First-principles data

At the DFT-HSE06 level, Cd<sub>2</sub>Pb<sub>2</sub>S<sub>7</sub>Sn<sub>4</sub>Te (space group Cm, No. 8) shows a calculated band-gap energy of 0.00 eV.
According to DFT (LDA), the (100) facet of Bi<sub>2</sub>OSc<sub>4</sub> (space group I4/mmm, No. 139) (10.7 Å thick layer) has a calculated band-gap energy of 0.00 eV.
According to DFT-HSE06, Ga<sub>3</sub>InO<sub>16</sub>V<sub>4</sub> (space group C2, No. 5) has a calculated band-gap energy of 3.00 eV.
According to DFT-PBEsol, the (100) facet of Au<sub>2</sub>Pd<sub>8</sub>Te (space group C2/m, No. 12) (20.6 Å thick layer) has a calculated band-gap energy of 0.00 eV.
According to DFT-HSE06, Mn<sub>2</sub>Se<sub>4</sub>Ti (space group Cm, No. 8) has a calculated band-gap energy of 0.00 eV.
According to PBEsol0, BiInLaSe<sub>4</sub>Tl (space group P2/m, No. 10) has a calculated band-gap energy of 1.13 eV.
According to DFT-r2SCAN, As<sub>2</sub>GaIn<sub>3</sub>Sb<sub>2</sub> (space group Amm2, No. 38) has a calculated band-gap energy of 0.00 eV.
At the r²SCAN+rVV10 level, the (010) facet of CoSiZr (space group Pnma, No. 62) (3.8 Å thick layer) shows a calculated band-gap energy of 0.00 eV.
According to optB88-vdW, Pt<sub>2</sub>Se<sub>2</sub>Y<sub>7</sub> (space group Imm2, No. 44) has a calculated band-gap energy of 0.00 eV.
According to TASK, Al<sub>4</sub>As<sub>2</sub>GaP<sub>3</sub> (space group Cm, No. 8) has a calculated band-gap energy of 2.13 eV.
According to DFT (LDA), the (11-20) facet of C<sub>4</sub>Hf<sub>2</sub>TiW (space group R3m, No. 160) (6.3 Å thick layer) has a calculated band-gap energy of 0.00 eV.
At the DFT-HSE06 level, VPd2Au2 (space group I4/mmm) shows a calculated band-gap energy of 0.00 eV.